| formula | system | theory | remark | result |
|---|---|---|---|---|
| amorphous HfO2 with 6.7 F per nm² | ligand transfer F* + SiBr4 → Br* + SiFBr3, which hands Br to a top Hf atom (originally bonded to 5 F and 1 O), 1.19 nm² cell | transition-state theory on RPBE//r2SCAN+rVV10 | r2SCAN+rVV10 missed its lab check on barriers; a higher saddle may lie on the way; one patch of a glass that a learned potential made; the barrier may be largely the molecule's release from another site; the surface is metastable, as it has a lower form | log10 of the reaction rate per free site (s⁻¹) from the gas at 1 Torr and 150 °C -14.6; log10 of the reaction rate per free site (s⁻¹) from the gas at 1 Torr and 250 °C -11.9; log10 of the reaction rate per free site (s⁻¹) from the gas at 1 Torr and 350 °C -10.0 |
| reaction [GeCl3(OH)] + H2O ⇌ [GeCl3(OH)2]⁻ + H⁺ in aqueous solution | - | ωB97M-V/C-PCM//B3LYP-D4 with no outer waters and a literature proton hydration energy | the same calculation in ωB97M-V/SMD missed its lab check | acid ionization constant (pK_a) at 25 °C -4.1 |